Simulation summary

Within transition-state theory on ωB97M-V//r2SCAN+rVV10, (cyclopentadienyl)tris(dimethylamido)hafnium adsorbed on a full inhibitor layer of trimethoxy(propyl)silane (bound by Si(nPr)(OMe)3 + H* → SiC5H13O2* + CH4O; 2.8 per nm²), less one molecule per cell, on OH-terminated amorphous SiO$_2$ (4.1 OH nm⁻²) (1.45 nm² cell, gas at 10 Pa) (remark: not checked against measurements; one patch of a glass that a learned potential made; the adsorbed precursor has a lower state, perhaps behind a barrier; the slab has a lower form; with estimated vibrations) is found to have a log10 of the equilibrium fractional coverage by the intact molecule, ignoring reactions (250 °C) of -6.0.
Within transition-state theory on rev-vdW-DF2//r2SCAN+rVV10, (2,4-dimethylpentadienyl)(ethylcyclopentadienyl)ruthenium adsorbed on a full inhibitor layer of acetylacetone (enol) (bound by Hacac + NH2* → C5H7O2* + NH3; 3.4 per nm²), less one molecule per cell, on amorphous Si$_3$N$_4$ with 4.3 NH$_2$ and 4.3 NH per 100 Å² of surface (1.16 nm² cell, gas at 10 Pa) (remark: not checked against measurements; crowded by its periodic images; one patch of a glass that a learned potential made; the slab has a lower form; with estimated vibrations) is found to have a log10 of the equilibrium fractional coverage by the intact molecule, ignoring reactions (250 °C) of -8.2.
Within transition-state theory on optB88-vdW//r2SCAN+rVV10, (1-ethyl-1,4-cyclohexadiene)(ethylbenzene)ruthenium adsorbed on a full inhibitor layer of aniline (bound by aniline → C6H6N* + ½ H2; 1.9 per nm²), less one molecule per cell, on clean Ru(0001) surface (1.57 nm² cell, gas at 10 Pa) (remark: not checked against measurements; with estimated vibrations) is found to have a log10 of the equilibrium fractional coverage by the intact molecule, ignoring reactions (250 °C) of 0.0.
MoCl5 adsorbed on a full inhibitor layer of hexafluoroacetylacetone (enol) (bound by Hhfac → C5HO2F6* + ½ H2; 2.0 per nm²) on clean W(110) surface (1.48 nm² cell, gas at 10 Pa) was studied in transition-state theory on r2SCAN+rVV10 (remark: not checked against measurements; with estimated vibrations), where its log10 of the equilibrium fractional coverage by the intact molecule, ignoring reactions (400 °C) equals 0.0.